Computed values

* SnZn₈Au₆ in R3̄, No. 148, neutral tin interstitial (Snᵢ), 30-atom supercell, elemental reference states: PET-OMAD-S (machine-learned potential) formation energy 0.07 eV